Within DFT (PBEsol), a neutral aluminum vacancy (site 3 of 6) in triclinic Al₃As₂Sb (space group P1) (supercell size: 24 atoms, reference: pure elements) (remark: doubtful) is found to have a formation energy E_f of 3.0 eV.
Within DFT (r2SCAN), an orthorhombic SrLaIr₂Ge₄(010) slab (space group Amm2) (d_slab = 8.8 Å) is found to have a surface energy γ of 1.2 J/m2.
A thin film exposing the (100) face of CaZn₂GaAl (film thickness ca. 10 Å, Miller indices {100} in the underlying tetragonal lattice, Cd substitution at the outermost Al positions) was studied in hybrid DFT (HSE06), where its calculated E_gap equals 0.0 eV.
Within DFT (LDA), triclinic Ag₂Ga₂SSe₃ (space group P1) (remark: doubtful: it includes the strain energy of another functional's geometry) is found to have a formation energy per atom of -0.3 eV atom⁻¹.
A neutral bismuth vacancy in rhombohedral BiSb₂Te₄ (space group R3̄m) (supercell of 28 atoms) was studied in MS1, where its DOS within ~0.4 eV of E_F equals 0.231 states/eV per atom.
Within MACE-MPA-0 (machine-learned potential), germanium substituting for gallium (site 1 of 2) in monoclinic GaAl₃As₄ (space group Cm) (1 in every 4 substituted) is found to have a substitutional energy of 0.9 eV.
Within DFT (r2SCAN), a neutral oxygen vacancy (site 2 of 2) in monoclinic La₂NiGaO₆ (space group C2/m) (supercell of 40 atoms) (remark: doubtful) is found to have a net spin magnetization integrated over the cell of 4 μB.
Bromine substituting for sulfur (site 1 of 3) in trigonal HfSn₂S₆ (space group P3̄m1) (1 in every 24 substituted) was studied in rev-vdW-DF2, where its substitutional energy equals 0.0 eV.